{"formula": "HfZrSnTe6", "sg": "P3m1", "case": "under biaxial strain of -0.8% in the (11-20) plane", "xc": "HSE06", "computed band gap E_g [eV]": 0.00}
{"formula": "SrCaO2", "sg": "R-3m", "xc": "r2SCAN", "directional harmonic mean hole mass ⟨1/m_h*⟩⁻¹ [m0]": 0.881}